PBEsol on rescaled r²SCAN geometries gives the substitutional-interstitial Cl-O pair (Cl on the Rh site) in Rh [Fm-3m, no. 225] (supercell size: 108 sites) (remark: not checked against measurements; the interaction reaches far, so further shells and periodic images may matter; only an order of magnitude, with no vibrational entropy) a log10 of the equilibrium pairing constant (the pairs' concentration over the product of the lone atoms', all per host atom, in dilute solution at 100 °C) of 14.2 and a log10 of the equilibrium pairing constant (the pairs' concentration over the product of the lone atoms', all per host atom, in dilute solution at 400 °C) of 7.5. PBEsol on rescaled r²SCAN geometries gives the substitutional-interstitial Ru-H pair (Ru on the Mo site) in Mo [Im-3m, no. 229] (supercell size: 108 sites) (remark: not checked against measurements; only an order of magnitude, with no vibrational entropy) a log10 of the equilibrium pairing constant (the pairs' concentration over the product of the lone atoms', all per host atom, in dilute solution at 100 °C) of 2.3 and a log10 of the equilibrium pairing constant (the pairs' concentration over the product of the lone atoms', all per host atom, in dilute solution at 400 °C) of 1.6. PBEsol on rescaled r²SCAN geometries gives the Al-O pair (Al on Ru's site and interstitial O) in Ru [P63/mmc] (96-site supercell) (remark: not checked against measurements; only an order of magnitude, with no vibrational entropy) a log10 of the equilibrium pairing constant (the pairs' concentration over the product of the lone atoms', all per host atom, in dilute solution at 100 °C) of 16.3 and a log10 of the equilibrium pairing constant (the pairs' concentration over the product of the lone atoms', all per host atom, in dilute solution at 400 °C) of 9.0.